{"formula": "SrIn2As2", "sg": "P63/mmc", "case": "-1.2% uniaxial strain along [11-20]", "xc": "MACE-MPA-0 (machine-learned potential)", "strain energy per atom [meV per atom]": 0.863, "applied uniaxial stress (σ > 0 for tension) [GPa]": -0.788}
{"formula": "hcp Cu", "sg": "P63/mmc", "case": "+1% biaxial strain in the (0001) plane", "xc": "EAM (force field)", "strain energy per atom [meV per atom]": 1.864, "average in-plane stress (tensile positive) [GPa]": 2.495}
{"formula": "GeSi₂", "sg": "I4̄m2, no. 119", "case": "+0.5% (001) biaxial strain", "xc": "Tersoff (force field)", "strain energy per atom [meV per atom]": 0.481, "average in-plane stress (tensile positive) [GPa]": 0.736}
{"formula": "ordered InTe₀.₂₅Se₀.₅S₀.₂₅", "sg": "Fmm2, no. 42", "case": "-3% (001) biaxial strain", "xc": "DFT-PBE", "strain energy per atom [meV per atom]": 9.328, "average in-plane stress (tensile positive) [GPa]": -1.724}
{"formula": "HfWO₅", "sg": "Pm, no. 6", "case": "+2.4% uniaxial deformation along [001]", "xc": "DFT-PBEsol", "strain energy per atom [meV per atom]": 1.906, "applied uniaxial stress (σ > 0 for tension) [GPa]": 1.866}
{"formula": "ordered Si₀.₅Ge₀.₅", "sg": "Cm, no. 8", "case": "-1.6% (010) biaxial strain", "xc": "DFT-PBE", "strain energy per atom [meV per atom]": 6.323, "average in-plane stress (tensile positive) [GPa]": -2.895}
{"formula": "CaB6", "sg": "Pm-3m", "case": "-1.5% uniaxial strain along [001]", "xc": "DFT-r2SCAN", "strain energy per atom [meV per atom]": 3.308, "applied uniaxial stress (σ > 0 for tension) [GPa]": -6.819}
{"formula": "alpha-quartz silica", "sg": "P3₂21, no. 154", "case": "+3% uniaxial deformation along [11̄00]", "xc": "non-SCC DFTB (tight binding)", "strain energy per atom [meV per atom]": 2.210, "applied uniaxial stress (σ > 0 for tension) [GPa]": 2.002}
{"formula": "GaAlNP", "sg": "P3m1", "case": "-2% biaxial strain in the (0001) plane", "xc": "PET-OMAD-S+D3(BJ) (machine-learned potential)", "strain energy per atom [meV per atom]": 8.589, "average in-plane stress (tensile positive) [GPa]": -4.961}
{"formula": "ordered BaHf₀.₅Zr₀.₅O₃", "sg": "Fm3̄m, no. 225", "case": "-3% (001) biaxial strain", "xc": "DFT-PBEsol", "strain energy per atom [meV per atom]": 34.78, "average in-plane stress (tensile positive) [GPa]": -13.39}
{"formula": "Ca₂TiPtO₆", "sg": "C2/m, no. 12", "case": "+1% (010) biaxial strain", "xc": "DFT-PBEsol", "strain energy per atom [meV per atom]": 2.403, "average in-plane stress (tensile positive) [GPa]": 3.811}
{"formula": "Pb₄SnSe₅", "sg": "I4/mmm, no. 139", "case": "+1.2% (001) biaxial strain", "xc": "GFN1-xTB (tight binding)", "strain energy per atom [meV per atom]": 6.706, "average in-plane stress (tensile positive) [GPa]": 3.403}
{"formula": "MgScS₂I", "sg": "I4̄m2, no. 119", "case": "-1.5% (001) biaxial strain", "xc": "PET-MAD-S 1.6 (machine-learned potential)", "strain energy per atom [meV per atom]": 2.278, "average in-plane stress (tensile positive) [GPa]": -0.931}
{"formula": "ReO3-type tungsten trioxide", "case": "-1% (110) biaxial strain", "xc": "DFT (LDA)", "strain energy per atom [meV per atom]": 4.016, "average in-plane stress (tensile positive) [GPa]": -4.891}
{"formula": "ScIrSi3", "sg": "I4mm", "case": "+4.5% uniaxial strain along [110]", "xc": "PET-OMat-S (machine-learned potential)", "strain energy per atom [meV per atom]": 9.873, "applied uniaxial stress (σ > 0 for tension) [GPa]": 4.127}
{"formula": "ordered PbS₀.₂₅Se₀.₂₅Te₀.₅", "sg": "C2/m, no. 12", "case": "-0.75% uniaxial deformation along [100]", "xc": "rev-vdW-DF2", "strain energy per atom [meV per atom]": 0.236, "applied uniaxial stress (σ > 0 for tension) [GPa]": -0.321}
{"formula": "TaW₇", "sg": "C2/m, no. 12", "case": "-1.5% (001) biaxial strain", "xc": "PET-MAD-S 1.6 (machine-learned potential)", "strain energy per atom [meV per atom]": 9.002, "average in-plane stress (tensile positive) [GPa]": -6.087}
{"formula": "SnSi₅", "sg": "P3m1, no. 156", "case": "-2.4% (0001) biaxial strain", "xc": "DFT (LDA)", "strain energy per atom [meV per atom]": 15.39, "average in-plane stress (tensile positive) [GPa]": -4.835}
{"formula": "3C-SiC", "sg": "F-43m", "case": "+3% biaxial strain in the (001) plane", "xc": "DFT-PBE", "strain energy per atom [meV per atom]": 22.72, "average in-plane stress (tensile positive) [GPa]": 11.55}
{"formula": "SnSi7C8", "sg": "P3m1", "case": "-3% uniaxial strain along [0001], other dimensions held", "xc": "DFT-PBEsol", "strain energy per atom [meV per atom]": 16.51, "applied uniaxial stress (σ > 0 for tension) [GPa]": -16.34}
{"formula": "ordered Hf₀.₇₅Zr₀.₂₅O₂", "sg": "P4̄2m, no. 111", "case": "+0.5% uniaxial deformation along [001]", "xc": "PET-MAD-S 1.6 (machine-learned potential)", "strain energy per atom [meV per atom]": 0.280, "applied uniaxial stress (σ > 0 for tension) [GPa]": 1.534}
{"formula": "lead titanate (PbTiO₃)", "sg": "Amm2, no. 38", "case": "-0.75% (001) biaxial strain", "xc": "SevenNet-l3i5 (machine-learned potential)", "strain energy per atom [meV per atom]": 1.276, "average in-plane stress (tensile positive) [GPa]": -2.097}
{"formula": "wurtzite InSb", "sg": "P63mc", "case": "-1% biaxial strain in the (0001) plane", "xc": "PET-OMAD-S (machine-learned potential)", "strain energy per atom [meV per atom]": 1.772, "average in-plane stress (tensile positive) [GPa]": -0.809}
{"formula": "CaAgCoAs₂", "sg": "I4̄m2, no. 119", "case": "-2.25% (110) biaxial strain, out-of-plane dimension fixed", "xc": "PET-OMat-S (machine-learned potential)", "remark": "not the ground state", "strain energy per atom [meV per atom]": 9.829, "average in-plane stress (tensile positive) [GPa]": -3.871}